First-principles data

Q: What does r2SCAN give for Ba4Ag2Ga (space group No. 166)?
A: The cell parameter a is 5.794 Å and the c-axis length is 28.11 Å.

Q: What does rVV10 give for ordered Sn0.5Ge0.5Se (space group No. 11)?
A: The formation energy per atom is -0.36 eV/atom.

Q: What does LDA give for the Sc2SbTe (110) surface (space group No. 123) (14.5 Å slab)?
A: The E_vac − E_F is 3.97 eV.

Task: estimate the r2SCAN+D3(BJ)-ATM result for a neutral N vacancy in Zr8ZnN4 (space group P-1) (26-atom cell).
Answer: density of electronic states g(E) within roughly 0.4 eV on either side of the Fermi level 0.621 states/eV per atom

Q: What does HSEsol give for FeCo3Pd2 (space group No. 164)?
A: The total magnetic moment per atom is 1.62 Bohr magnetons per atom.

Q: What does PBEsol give for the Pb2CdTe3 (10-10) surface (space group No. 164) (11.6 Å slab)?
A: The calculated E_g (direct) is 0.718 eV.

Q: What does HSE06 give for YMnGe (space group No. 62)?
A: The density of electronic states g(E) within roughly 0.4 eV on either side of the Fermi level is 0.499 states/eV per atom and the maximum spin magnetic moment on a single atom is 4.055 Bohr magnetons.

Task: estimate the PBEsol result for the AuHgS (001) surface (space group No. 12) (6.5 Å slab) (remark: doubtful: the k-mesh, or the interpolation on it, may be too coarse).
Answer: E_vac − E_F 4.64 eV